{"formula": "SrZrO3", "sg": "R-3c, no. 167", "xc": "HSE06", "ΔEf [eV/atom]": -3.46, "measured": "SrZrO3 (Pnma): formation enthalpy -1767.3 kJ/mol (298 K)"}
{"formula": "Ba2HfO4", "sg": "I4/mmm, no. 139", "case": "(110) plane strained biaxially by -0.5%", "xc": "PBEsol", "lowest ω_opt(Γ) (< 0 if imaginary) [1/cm]": 83.33, "relative permittivity εr (electronic contribution, averaged over directions)": 4.453, "long-wavelength refractive index n∞ averaged over polarisation directions": 2.110}